PbTi₂O₆ [Pbcn, no. 60] | HSE06 | E_form: -2.36 eV atom⁻¹
Y₃AgS [Pnma, no. 62] | r2SCAN | rigidity modulus: 31 GPa | Young modulus: 81 GPa
La₄Co₂Sn₅ [Amm2, no. 38], (001) facet | r2SCAN (remark: on the La side of (001), N next to La, H to La and Sn) | DFT-r2SCAN reaction barrier for NH₃ dissociation starting from the free molecule and clean surface: 0.40 eV | r2SCAN activation energy for dissociation of adsorbed NH₃: 1.11 eV | ETS for NH₃ dissociation in r2SCAN: 0.404 eV
O3-NaCrO2 [R-3m], neutral Cr vacancy, Cr-rich | r2SCAN+U | E_form: 6.45 eV